Computed values

the tetragonal YRu2Si2(100) surface (I4/mmm, No. 139) (6.2 Å film) was studied in PBEsol, where its E_surf equals 2.4 J m⁻².
A neutral Sn-on-Ge antisite in SnGeSi4 (Imm2) (30-atom cell, from the pure elements) was studied in r2SCAN (remark: doubtful: it includes the strain energy of another functional's geometry), where its formation energy E_f equals 0.2 eV.
Within MACE-MPA-0 (machine-learned potential), rhombohedral Fe2ScIn3S8 (R-3m, No. 166) is found to have a formation energy of -0.7 eV/atom.
monoclinic Zr3VC2N2 (C2/m, No. 12) was studied in LDA, where its theoretical band gap equals 0.0 eV.
P substituting for N (site 1 of 2) in Ta3CN2 (Cm) (1 in 12) was studied in r2SCAN, where its substitutional energy equals 2.8 eV.
Within PBE, Ga on the Ge site in monoclinic Pt2Pd2GeSi3 (Pm, No. 6) (1 in 4) (remark: doubtful: it includes the strain energy of another functional's geometry) is found to have a substitutional energy of -0.6 eV.
Within PBEsol+D3(BJ), monoclinic Ga4Al2AsN3P2 (C2, No. 5) (remark: doubtful: it includes the strain energy of another functional's geometry) is found to have an alloy formation enthalpy from the I-4m2 parent compounds Ga2AlAs2P and Ga2AlN2P of 77.99 meV per atom.
orthorhombic ordered Hf0.75Zr0.25O2 (Amm2, No. 38) was studied in r2SCAN, where its lattice parameter along the a axis equals 3.572 angstrom, its lattice constant b equals 7.141 angstrom and its unit-cell parameter c equals 10.37 angstrom.
rhombohedral In3Al2PAs4 (R3m, No. 160) was studied in SevenNet-0 (machine-learned potential), where its elastic constant C44 equals 14.49 GPa, its ν (Hill average) equals 0.332, its empirical Vickers hardness estimate equals 2.909 GPa, its isotropic aggregate VP equals 4.082 km/s, its transverse sound velocity vt of the polycrystalline aggregate equals 2.047 km/s and its Debye temperature (elastic) equals 229.8 K.
rhombohedral In4Al3GaAs4Sb4 (R3m, No. 160) was studied in PBE, where its cell volume per atom equals 30 Å³/atom.
Within PBE, the tetragonal TaWMo(110) surface (I4mm, No. 107) (11.2 Å film) is found to have an average DOS within approximately ±0.2 eV of the Fermi level of 0.711 states/eV per atom.
Within PBE, trigonal Cs2RbSn3Br9 (P-3m1, No. 164) is found to have an electron effective mass m* of 0.13 m_0.